Task: estimate the r²SCAN+D3(BJ) result for SnCl4 (No. 13).
Answer: calculated band gap 2.92 eV

Q: What does PET-MAD-S 1.6 (machine-learned potential) give for Cu2ZnSnSe2S2 (C2) (1 + 1 superlattice)?
A: The energy of formation is -0.53 eV/atom.